Calculated properties

- initially bare Si(100), with buckled dimers (p(2×2)), then modified (added HCl: 0.8 per nm²), recoil ejection of Cl from the surface, kick along the outward normal to the Cl atom, which has 1 Cl-Si bond to the surface and is outermost, 1.18 nm² cell at 0 K, one trajectory after a recoil of 5.064 eV: r²SCAN molecular dynamics change in potential energy ΔU at t = 10.14 fs 0.88 eV, change in potential energy ΔU at t = 22.36 fs 2.02 eV, change in potential energy ΔU at t = 35.56 fs 2.88 eV, change in potential energy ΔU at t = 53.16 fs 3.62 eV, change in potential energy ΔU at t = 75.16 fs 3.98 eV